Calculated properties

PbCl<sub>2</sub>, isolated sheet, uniaxially strained by +0.5% along a shortest lattice vector by DFT (PBE) => energy difference ΔE with respect to the unstrained lattice 0.071 meV per atom, 2D uniaxial stress σ (positive in tension) 0.081 N/m
LiNaS<sub>2</sub> in P3m1, trigonal, (0001)-plane biaxial strain: +1.5%, cell clamped out of plane by PET-OMat-S (machine-learned potential) => energy difference ΔE with respect to the unstrained lattice 2.060 meV per atom, average in-plane stress (tensile positive) 1.060 GPa
InBAs<sub>2</sub> in P-4m2, tetragonal, (001)-plane biaxial strain: +4.5%, cell clamped out of plane by PET-OMAD-S (machine-learned potential) => energy difference ΔE with respect to the unstrained lattice 37.11 meV per atom, average in-plane stress (tensile positive) 6.173 GPa
Ga<sub>3</sub>P<sub>2</sub>Sb in P3m1, trigonal, -1% (0001) biaxial strain by PET-OMAD-S (machine-learned potential) => energy difference ΔE with respect to the unstrained lattice 2.129 meV per atom, average in-plane stress (tensile positive) -1.478 GPa
SnPbCs<sub>4</sub>Se<sub>6</sub> in Cm, monoclinic, +1% (001) biaxial strain by PET-OMat-S (machine-learned potential) => energy difference ΔE with respect to the unstrained lattice 0.459 meV per atom, average in-plane stress (tensile positive) 0.169 GPa
Ni<sub>3</sub>Pt<sub>2</sub>Co<sub>3</sub> in P-4m2, tetragonal, -1% (001) biaxial strain by EAM (force field) => energy difference ΔE with respect to the unstrained lattice 1.226 meV per atom, average in-plane stress (tensile positive) -1.733 GPa
CdCaCl<sub>4</sub>, isolated sheet, uniaxially strained in-plane by -1.5%, normal to a shortest lattice vector by PET-OMat-S (machine-learned potential) => energy difference ΔE with respect to the unstrained lattice 0.707 meV per atom, 2D uniaxial stress σ (positive in tension) -0.326 N/m
LiHS in Pmc2<sub>1</sub>, orthorhombic, -3% uniaxial strain parallel to [010] by PBE+D3(BJ) => energy difference ΔE with respect to the unstrained lattice 2.349 meV per atom, applied uniaxial stress (σ > 0 for tension) -1.575 GPa